DFT results

crystal; system; theory; remark; average bond length for the stretching mode [Å]; Cartesian harmonic force constant k coupling the two atoms along their bond [eV/Å²]
a-SiO2 terminated by OH at an areal density of 4.1 nm⁻²; "band of the antisymmetric C-H stretch of CH3 bonded to O (the higher in wavenumber of 2 such; 3 modes per cell) at the reacting site after the step O-H* + O-Hf(OMe)3* → (O)2Hf(OMe)2* + MeOH (earlier: Hf(OMe)4 monomer binds at O-H and loses OMe as MeOH), supercell cross-section 1.5 nm²"; r²SCAN+rVV10; "one small patch, and a learned potential made the glass; the product may have lower forms"; 1.094; 29.4